First-principles data

reaction HfCl* → Hf* + Cl* on Si-terminated HfSi(210) (axes b < c < a) | RPBE//rev-vdW-DF2 (remark: this method puts whole depositions too far uphill) | reaction energy (each species adsorbed separately) 0.93 eV
polar orthorhombic (Pca21) HfO2, (101) film at -3% biaxial strain, single domain, axis 1 the long one and 3 along the polarization as counted from fluorite | r²SCAN+rVV10 (remark: not checked against measurements) | piezoelectric constant e33 -1.86 C/m² | piezoelectric constant e31 -1.46 C/m² | piezoelectric constant e32 -2.00 C/m² | piezoelectric constant e15 -0.24 C/m² | piezoelectric constant e24 0.64 C/m²
NiNbB (space group Cmcm), r2SCAN-relaxed structure, c < a < b | PBEsol | product ρλ of resistivity and mean free path (constant mean free path, along a) 11.6 ×10⁻¹⁶ Ω m² | product ρλ of resistivity and mean free path (constant mean free path, along b) 28.6 ×10⁻¹⁶ Ω m² | product ρλ of resistivity and mean free path (constant mean free path, along c) 14.0 ×10⁻¹⁶ Ω m² | product ρλ of resistivity and mean free path (constant mean free path, from the conductivity's mean over directions) 15.5 ×10⁻¹⁶ Ω m²
bare Cu(111) vs. methylated a-SiO2 as a SiOCH model (2.8 nm⁻² Si-CH3, 1.4 nm⁻² OH), initial uptake of RuO4 after the inhibitor methanethiol (100 Pa; a full layer wherever it stays), under 10 Pa of precursor | transition-state theory on rev-vdW-DF2//r²SCAN+rVV10 (no better than guessing on published processes) (remark: this method missed its lab check on sticking probabilities; first steps on ideal surfaces, not a film's selectivity; one patch of a glass that a learned potential made; the limits are for a further step that takes 1 s or no time; the slab may have a lower form; this approach missed its lab check on selectivity) | lower limit of log10 of the uptake rate on Cu(111) over that on SiOCH (150 °C) 11.0 | upper limit of log10 of the uptake rate on Cu(111) over that on SiOCH (150 °C) 13.7